DFT results

2H-silicon carbide, hexagonal wurtzite as starting point; vdW-DF-C09 (remark: doubtful: it includes the strain energy of another functional's geometry); energy difference ΔE with respect to the R3m phase 4.90 meV per atom